First-principles data

Q: What does r²SCAN+rVV10 give for La4IrPtI2 in P2/m?
A: The states at the Fermi level is 0.60 per eV per atom.

Task: estimate the r2SCAN meta-GGA result for the tantalum cobalt silicide TaCoSi in Pnma.
Answer: states at the Fermi level 0.22 per eV per atom

Q: What does r2SCAN meta-GGA give for YMg2CBi in P4/mmm?
A: The states at the Fermi level is 0.094 per eV per atom.

Task: estimate the r²SCAN+rVV10 result for Cs2SSb2Sc2 in I4/mmm.
Answer: states at the Fermi level 0.27 per eV per atom

Task: estimate the r2SCAN meta-GGA result for the Sc-Nb-Ni compound Sc2NbNi9 in P4/mmm.
Answer: states at the Fermi level 0.34 per eV per atom

Task: estimate the r2SCAN meta-GGA result for the Sc-Zr-Pt compound ScZrPt2 in Cmcm.
Answer: states at the Fermi level 0.53 per eV per atom

Task: estimate the r²SCAN+rVV10 result for C8H7Cl4N2O2 in P2_1/m.
Answer: states at the Fermi level 0.045 per eV per atom

Task: estimate the r2SCAN meta-GGA result for Co3GeSi2 in P6/mmm.
Answer: states at the Fermi level 0.29 per eV per atom

Q: What does r2SCAN meta-GGA give for the Ca-La-Ag-Sn compound CaLaAgSn in F-43m?
A: The states at the Fermi level is 0.33 per eV per atom.

Q: What does r2SCAN meta-GGA give for the Nb-Mo-In compound Nb12MoIn3 in Pmmm?
A: The states at the Fermi level is 0.97 per eV per atom.

Q: What does r2SCAN meta-GGA give for B2Ca2Rh5Si in P4/mbm?
A: The states at the Fermi level is 0.22 per eV per atom.

Task: estimate the r2SCAN meta-GGA result for the La-Ta-Ru compound LaTaRu2 in P4/mmm.
Answer: states at the Fermi level 0.77 per eV per atom